* half-Heusler ErPdSb: r2SCAN (remark: may be too low, without LO-TO splitting) phonon cut-off frequency ν_max 166 cm⁻¹
* CaIr2O6 (P-31m): r2SCAN √⟨u²⟩ per Cartesian component for Ca at 0 K 0.048 angstrom, √⟨u²⟩ per Cartesian component for Ir at 0 K 0.028 angstrom, √⟨u²⟩ per Cartesian component for O at 0 K 0.055 angstrom
* tetragonal Bi1 Ga2 S4 (P4/nnc), at 300 K: r2SCAN phonon frequency below which 50% of the heat is carried for a grain size of 100 nm 57 cm⁻¹, phonon frequency below which 90% of the heat is carried for a grain size of 100 nm 127 cm⁻¹
* triclinic As1 Mg2 Mn1 O6 (P1): r2SCAN+U phonon cut-off frequency ν_max 756 cm⁻¹, highest zone-center longitudinal optical phonon frequency 756 cm⁻¹, average phonon frequency 410 cm⁻¹, Debye temperature from the mean phonon frequency 786 K, widest phononic band gap 18 cm⁻¹, zero-point vibrational energy 76.2 meV/atom
* monoclinic Fe1 La1 Mg1 O6 Sn1 (Pc): r2SCAN+U and HSE06 (remark: signs depend on the cell's orientation) e11 0.47 C/m², e12 -0.32 C/m², e13 -0.55 C/m², e15 -0.11 C/m², e24 -0.18 C/m², e26 -0.26 C/m²
* trigonal Ga5 La3 O14 Sn1 (P321), n-type conduction: r2SCAN + spin-orbit coupling Seebeck coefficient at 900 K and a carrier concentration of 1e+18 cm⁻³ -527 μV K⁻¹, Seebeck coefficient at 900 K and a carrier concentration of 1e+19 cm⁻³ -331 μV K⁻¹, Seebeck coefficient at 900 K and a carrier concentration of 1e+20 cm⁻³ -150 μV K⁻¹
* monoclinic Al1 Cu1 Fe1 O4 (P2₁), at 600 K: r2SCAN+U phonon frequency below which 50% of the heat is carried for a grain size of 100 nm 77 cm⁻¹, phonon frequency below which 90% of the heat is carried for a grain size of 100 nm 188 cm⁻¹
* Ag2CuSbS4 (I-42m), at 300 K: r2SCAN cubic anharmonic force as a percentage of the harmonic force at classical thermal displacements 25, four-phonon scattering as a percentage of all scattering of heat-carrying phonons 32, coherence contribution to lattice thermal conductivity in percent 15